Computed values

According to r²SCAN, Al2SiO5 (C2/c) (remark: doubtful: it includes the strain energy of another functional's geometry) has an energy relative to the P-1 structure of 82.96 meV/atom.

According to BLYP, IrCu (Pm-3m) (remark: doubtful: it includes the strain energy of another functional's geometry) has an energy relative to the P-1 structure of -82.79 meV/atom.

According to revTPSS, AlCu (R-3m) (remark: doubtful: it includes the strain energy of another functional's geometry) has an energy relative to the P-1 structure of 98.12 meV/atom.

At the EAM (force field) level, AgAl3 (C2/m) (started as C2/m) shows an energy relative to the P-1 structure of 0.00 meV/atom.